Formula; System; Functional; Remark; Result
adlayer of 1,5-cyclooctadiene on the Rh(111) surface; 1.01 nm² cell, cod: 1,5-cyclooctadiene; optB88-vdW//rev-vdW-DF2; "not checked against measurements; a forced packing, past saturation"; average adsorption energy per adsorbate at a coverage of 4.0 nm⁻² (negative if bound) -1.17 eV
layer of adsorbed C6H6 on Mo/Si-terminated tetragonal MoSi2(110); supercell area of 1.25 nm²; optB88-vdW//rev-vdW-DF2; not checked against measurements; "average adsorption energy per adsorbate at a coverage of 0.8 nm⁻² (negative if bound) -0.82 eV; average adsorption energy per adsorbate at a coverage of 1.6 nm⁻² (negative if bound) -0.82 eV; average adsorption energy per adsorbate at a coverage of 2.4 nm⁻² (negative if bound) -0.80 eV; average adsorption energy per adsorbate at a coverage of 3.2 nm⁻² (negative if bound) -0.77 eV"